DFT results

Calculations on tetragonal Cu1 Mo4 O16 Rb3 Zn2 [I-42d] with HSE06 hybrid DFT yield a calculated band gap of 3.26 eV.